{"compound": "wurtzite AlN with Zn on 8.33% of the cation sites and O on 8.33% of the anion sites", "system": "stress-free, one quasi-random Al44Zn4N44O4 cell", "method": "r2SCAN+rVV10", "remark": "this method missed its lab check", "ε∞ perpendicular to c": 4.19, "ε∞ (E ∥ c)": 4.37}
{"compound": "wurtzite AlN with In on 8.33% of the cation sites", "system": "(0001) film at -3% biaxial strain, one quasi-random Al44In4N48 cell", "method": "GGA-PBEsol", "remark": "the same calculation in r2SCAN+rVV10 missed its lab check", "ε∞ perpendicular to c": 4.68, "ε∞ (E ∥ c)": 5.00}
{"compound": "wurtzite GaN with 8.33% Be and 8.33% Zr on the cation sublattice", "system": "stress-free, one quasi-random Ga40Be4Zr4N48 cell", "method": "HSE", "remark": "the same calculation in r2SCAN+rVV10 missed its lab check", "ε∞ perpendicular to c": 5.31, "ε∞ (E ∥ c)": 5.48}
{"compound": "wurtzite ZnO doped with 16.7% Mg on the cation sites", "system": "(0001) film at +1% biaxial strain, one quasi-random Zn40Mg8O48 cell", "method": "GGA-PBEsol", "remark": "the same calculation in r2SCAN+rVV10 missed its lab check", "ε∞ perpendicular to c": 4.58, "ε∞ (E ∥ c)": 4.64}
{"compound": "wurtzite GaN doped with 33.3% Lu on the cation sites", "system": "(0001) film at -3% biaxial strain, one quasi-random Ga32Lu16N48 cell", "method": "GGA-PBEsol", "remark": "the same calculation in r2SCAN+rVV10 missed its lab check", "ε∞ perpendicular to c": 6.28, "ε∞ (E ∥ c)": 6.46}
{"compound": "wurtzite-type AlN with Y substituting 25% of the cations in c-axis-oriented columns", "system": "stress-free, Al36Y12N48 cell", "method": "HSE", "remark": "the same calculation in r2SCAN+rVV10 missed its lab check", "ε∞ perpendicular to c": 4.79, "ε∞ (E ∥ c)": 4.76}
{"compound": "wurtzite AlN with 25% Ca and 25% Ge on the cation sublattice", "system": "stress-free, one quasi-random Al24Ca12Ge12N48 cell", "method": "HSE", "remark": "the same calculation in r2SCAN+rVV10 missed its lab check", "ε∞ perpendicular to c": 4.68, "ε∞ (E ∥ c)": 4.76}
{"compound": "Zn/O co-substituted wurtzite Al₀.₆₇Sc₀.₃₃N (2.08% of cation sites Zn, 2.08% of anion sites O)", "system": "stress-free, one quasi-random Al31Sc16ZnN47O cell", "method": "r2SCAN+rVV10", "remark": "this method missed its lab check", "ε∞ perpendicular to c": 4.97, "ε∞ (E ∥ c)": 5.26}
{"compound": "wurtzite AlN with 12.5% Be and 12.5% Sn on the cation sublattice", "system": "stress-free, one quasi-random Al36Be6Sn6N48 cell", "method": "r²SCAN", "remark": "the same calculation in r2SCAN+rVV10 missed its lab check", "ε∞ perpendicular to c": 4.61, "ε∞ (E ∥ c)": 4.86}
{"compound": "wurtzite GaN with Si on 6.25% of the cation sites and compensating vacancies on 2.08% of the cation sites", "system": "stress-free, one quasi-random Ga44Si3N48 cell", "method": "r²SCAN", "remark": "the same calculation in r2SCAN+rVV10 missed its lab check", "ε∞ perpendicular to c": 5.28, "ε∞ (E ∥ c)": 5.44}
{"compound": "wurtzite Al₀.₇₅Sc₀.₂₅N doped with 8.33% Y on the cation sites", "system": "(0001) film at +1% biaxial strain, one quasi-random Al32Sc12Y4N48 cell", "method": "LDA", "remark": "the same calculation in r2SCAN+rVV10 missed its lab check", "ε∞ perpendicular to c": 5.46, "ε∞ (E ∥ c)": 5.72}
{"compound": "wurtzite Al₀.₆₇Sc₀.₃₃N doped with 4.17% B on the cation sites", "system": "stress-free, one quasi-random Al30Sc16B2N48 cell", "method": "GGA-PBEsol", "remark": "the same calculation in r2SCAN+rVV10 missed its lab check", "ε∞ perpendicular to c": 5.50, "ε∞ (E ∥ c)": 5.83}
{"compound": "wurtzite AlN with 4.17% Sr and 4.17% Si on the cation sublattice", "system": "stress-free, one quasi-random Al44Sr2Si2N48 cell", "method": "r²SCAN", "remark": "the same calculation in r2SCAN+rVV10 missed its lab check", "ε∞ perpendicular to c": 4.31, "ε∞ (E ∥ c)": 4.47}
{"compound": "wurtzite ZnO with Be on 25% of the cation sites", "system": "(0001) film at -3% biaxial strain, one quasi-random Zn36Be12O48 cell", "method": "LDA", "remark": "the same calculation in r2SCAN+rVV10 missed its lab check", "ε∞ perpendicular to c": 4.18, "ε∞ (E ∥ c)": 4.39}
{"compound": "wurtzite AlN with Sr on 8.33% of the cation sites and Ti on 8.33% of the cation sites", "system": "stress-free, one quasi-random Al40Sr4Ti4N48 cell", "method": "r2SCAN+rVV10", "remark": "this method missed its lab check", "ε∞ perpendicular to c": 4.83, "ε∞ (E ∥ c)": 5.08}
{"compound": "wurtzite AlN with 8.33% Be and 8.33% Hf on the cation sublattice", "system": "stress-free, one quasi-random Al40Be4Hf4N48 cell", "method": "GGA-PBEsol", "remark": "the same calculation in r2SCAN+rVV10 missed its lab check", "ε∞ perpendicular to c": 4.94, "ε∞ (E ∥ c)": 5.25}
{"compound": "wurtzite AlN doped with 8.33% Gd on the cation sites", "system": "(0001) film at +3% biaxial strain, one quasi-random Al44Gd4N48 cell", "method": "GGA-PBEsol", "remark": "the same calculation in r2SCAN+rVV10 missed its lab check", "ε∞ perpendicular to c": 5.00, "ε∞ (E ∥ c)": 5.18}
{"compound": "wurtzite GaN with La on 33.3% of the cation sites", "system": "(0001) film at -3% biaxial strain, one quasi-random Ga32La16N48 cell", "method": "r²SCAN", "remark": "the same calculation in r2SCAN+rVV10 missed its lab check", "ε∞ perpendicular to c": 6.77, "ε∞ (E ∥ c)": 6.98}
{"compound": "wurtzite AlN with Mg on 16.7% of the cation sites and Ti on 16.7% of the cation sites", "system": "(0001) film at -2% biaxial strain, one quasi-random Al32Mg8Ti8N48 cell", "method": "LDA", "remark": "the same calculation in r2SCAN+rVV10 missed its lab check", "ε∞ perpendicular to c": 5.33, "ε∞ (E ∥ c)": 5.68}
{"compound": "wurtzite Al0.75Sc0.25N with Ca on 4.17% of the cation sites and Hf on 4.17% of the cation sites", "system": "stress-free, one quasi-random Al32Sc12Hf2Ca2N48 cell", "method": "HSE", "remark": "the same calculation in r2SCAN+rVV10 missed its lab check", "ε∞ perpendicular to c": 4.74, "ε∞ (E ∥ c)": 4.95}
{"compound": "wurtzite AlN with 16.7% Ca and 16.7% Zr on the cation sublattice", "system": "stress-free, one quasi-random Al32Ca8Zr8N48 cell", "method": "r2SCAN+rVV10", "remark": "this method missed its lab check", "ε∞ perpendicular to c": 5.11, "ε∞ (E ∥ c)": 5.26}
{"compound": "Sc-doped wurtzite GaN with Sc on 41.7% of cation sites, filling adjacent (0001) planes one after another", "system": "stress-free, Ga28Sc20N48 cell", "method": "r2SCAN+rVV10", "remark": "this method missed its lab check", "ε∞ perpendicular to c": 5.92, "ε∞ (E ∥ c)": 5.89}
{"compound": "wurtzite AlN:Si with 6.25% cation-site substitution and 2.08% of cation sites vacant for charge compensation", "system": "stress-free, one quasi-random Al44Si3N48 cell", "method": "GGA-PBEsol", "remark": "the same calculation in r2SCAN+rVV10 missed its lab check", "ε∞ perpendicular to c": 4.56, "ε∞ (E ∥ c)": 4.78}
{"compound": "wurtzite AlN doped with 33.3% Gd on the cation sites", "system": "(0001) film at +1% biaxial strain, one quasi-random Al32Gd16N48 cell", "method": "r2SCAN+rVV10", "remark": "this method missed its lab check", "ε∞ perpendicular to c": 5.44, "ε∞ (E ∥ c)": 5.48}